DFT results

Rb2AlPu3O12 (R-3m) by DFT (r2SCAN) -> m*_DOS (electrons) 4.1 m_0, effective DOS Nc (T = 300 K) 2.1e+20 cm^-3, ΔE to next CB (same spin) 0.00 eV, energy separation to the opposite-spin conduction band minimum 0.46 eV, hole effective mass mh* 38 m_0, mh* (DOS) 14 m_0
C12H9BrN4O (P-1) by r²SCAN+rVV10 -> mean C Bader volume 9.5 Å^3, mean H Bader volume 5.8 Å^3, mean O Bader volume 16.8 Å^3, mean N Bader volume 14.6 Å^3, mean Br Bader volume 34.7 Å^3
Ba2Pd4InSb3 (P-4m2) by DFT (r2SCAN) -> mass per unit volume 8.03 g/cm^3
CaCu5 (R32) by DFT (r2SCAN) -> interband imaginary permittivity ε″ at 0.5 eV 90, interband imaginary permittivity ε″ at 0.75 eV 53, interband imaginary permittivity ε″ at 1 eV 53, interband imaginary permittivity ε″ at 1.25 eV 26, interband imaginary permittivity ε″ at 1.5 eV 16, interband imaginary permittivity ε″ at 2 eV 9.5
Ba2MnO3F (P4/nmm) by r²SCAN+U -> shortest Mn–O bond length 1.99 Å, shortest Ba–O bond length 2.67 Å, shortest Ba–F bond length 2.75 Å
CaLa8Ru4 (C2/m) by DFT (r2SCAN) -> average net Bader charge per Ca atom 0.25 e, average net Bader charge per La atom 0.87 e, average net Bader charge per Ru atom -1.80 e
RbBiSe2 (R-3m) by r²SCAN+SOC -> spin-orbit-induced spin splitting in the valence band 0.00 meV, valence-band spin-splitting strength αv 0.00 eV Å, SOC-induced conduction-band spin splitting 0.00 meV, coefficient α of the linear-in-k spin splitting in the conduction band 0.00 eV Å
SnGeSe2 (R3m), 119Sn Mössbauer spectrum by r²SCAN+rVV10 -> Sn Mössbauer shift δ (w.r.t. CaSnO3 or SnO2) 3.33 mm/s, nuclear quadrupole splitting of Sn 0.81 mm/s, EFG Vzz (Sn) -9.72 ×10²¹ V/m², asymmetry parameter η of the Sn EFG tensor 0.00
Cs2NaGdSb2 (Ibam) by r²SCAN+rVV10 -> formation energy relative to the convex hull 0.0 meV/atom, cohesive energy (E_coh) 2.95 eV per atom, mass per unit volume 4.58 g/cm^3, heat of formation with spin-orbit effects included -0.858 eV per atom
Pd20Sb7 (R-3) by DFT (r2SCAN) -> average net Bader charge per Pd atom -0.22 e, average net Bader charge per Sb atom 0.62 e
RbNp2SbS8 (Cm) by r²SCAN+rVV10 -> normalized first moment of the occupied Sb 5s projected density of states about the VBM -8.59 eV, number of 5p electrons per antimony atom in filled states 2.4, number of 3p electrons per sulfur atom in filled states 4.4, normalized first moment of the occupied S 3p projected density of states about the VBM -3.04 eV
K2MgCuH5 (Cmc21) by DFT (r2SCAN) -> splitting of the top two valence bands 0.06 eV